Simulation summary

- asymmetric 52.2° grain boundary (5 -11 3)/(-5 -9 7) (Σ31) in CsCl-type RhAl: r²SCAN (remark: may depend on the cell's size) interface excess volume per area 0.45 Å, minimum Al-Al distance 2.61 Å, d_min(Al-Rh) 2.36 Å, minimum Rh-Rh distance 2.64 Å
- asymmetric 38.8° grain boundary (-8 -11 10)/(16 -5 -2) (Σ95) in fcc Ir: r²SCAN interface excess volume per area 0.41 Å, minimum Ir-Ir distance 2.42 Å
- asymmetric 52.2° grain boundary (5 -11 3)/(-5 -9 7) (Σ31) in fcc Cu: r²SCAN interface excess volume per area 0.23 Å, minimum Cu-Cu distance 2.28 Å
- 56° asymmetric boundary joining the (7̄ 3̄ 2) and (3̄ 1̄ 6) faces of two theta-CuAl₂ grains: r²SCAN interface excess volume per area -0.02 Å, minimum Al-Al distance 2.47 Å, d_min(Al-Cu) 2.36 Å, minimum Cu-Cu distance 2.36 Å
- the asymmetric 48.2° grain boundary (5 -7 1)/(-1 -1 1) (Σ15) in fcc Rh: r²SCAN (remark: a lower structure may exist) interface excess volume per area 0.31 Å, minimum Rh-Rh distance 2.48 Å
- the Ru-rich antiphase boundary on (1 0 0) with displacement vector 1/2[1 -1 1] in CsCl-type RuAl: r²SCAN excess volume per area (against the perfect crystal with as many atoms) 0.14 Å, minimum Al-Al distance 2.91 Å, d_min(Al-Ru) 2.53 Å, minimum Ru-Ru distance 2.62 Å
- the asymmetric 52.2° grain boundary (3 -4 0)/(2 -11 10) (Σ75) in CsCl-type OsAl: r²SCAN interface excess volume per area 0.38 Å, minimum Al-Al distance 2.48 Å, d_min(Al-Os) 2.41 Å, minimum Os-Os distance 2.41 Å
- the asymmetric 50.1° grain boundary (2 -3 0)/(-2 8 -7) (Σ39) in L12 Ni3Si: r²SCAN interface excess volume per area 0.23 Å, minimum Si-Si distance 2.85 Å, d_min(Si-Ni) 2.15 Å, minimum Ni-Ni distance 2.28 Å